{"formula": "rhombohedral Cd2TiSnO6", "sg": "R3, No. 146", "case": "Ga replacing Sn, 1 in 4", "xc": "PBEsol", "lattice constant a [Å]": 5.352, "lattice constant c [Å]": 14.84, "mean distance from the doped site to its 6 nearest neighbours [Å]": 2.020, "change in volume per atom [%]": -1.319}